Calculated properties

crystal	space group	case	method	remark	surface energy per unit area [J/m²]	expt.
MoPd2	#166	(0001) surface plane, 13.5 Å slab	rVV10	-	1.36	-
NbN	#109	(110) surface plane, 7.1 Å slab	MACE-MPA-0+D3(BJ) (machine-learned potential)	-	3.32	-
InAlSe2	#2	(010) surface plane, 5.0 Å slab	TM	doubtful: it includes the strain energy of another functional's geometry	0.22	-
TaW4Mo	P-3m1	(10-10) surface, 11.7 Å film	PET-OMAD-S (machine-learned potential)	-	3.61	-
Y2PdGa2	#12	(010) surface plane, 8.6 Å slab	r2SCAN	-	1.44	-
TiVO4	Pmma	(001) surface, 9.4 Å film	PBEsol	-	1.30	-
trirutile ZnTa2O6	-	(001) surface plane, 18.3 Å slab	r2SCAN	-	2.13	-
WSi	#129	(001) surface plane, 11.2 Å slab	HSE06	doubtful: it includes the strain energy of another functional's geometry	4.63	-
Y2Zr2O7	#12	(010) surface plane, 14.1 Å slab	r²SCAN+D3(BJ)-ATM	-	1.44	-
Sr2CN2F2	#164	(11-20) surface plane, 10.0 Å slab	PBEsol	-	0.57	-
Al2O3	#15	(110) surface plane, 9.3 Å slab	r2SCAN	-	1.43	Al2O3 (phase not stated): mean surface energy = 0.905 J/m² (face)
MgCd2ZnO4	C2/m	(010) surface, 6.3 Å film	PBEsol	-	1.43	-
Pb6Se5Te	C2/m	(010) surface, 19.6 Å film	PET-OMat-S (machine-learned potential)	-	0.34	-
Ni2AgIn	P-3m1	(10-10) surface, 5.8 Å film	r²SCAN+rVV10	doubtful: it includes the strain energy of another functional's geometry	1.60	-
Sr2BiI	R-3m	(11-20) surface, 9.7 Å film	PET-MAD-S 1.6 (machine-learned potential)	-	0.55	-
Sc2Ti2Ge2N	#139	(100) surface plane, 10.0 Å slab	LDA	doubtful: it includes the strain energy of another functional's geometry	1.93	-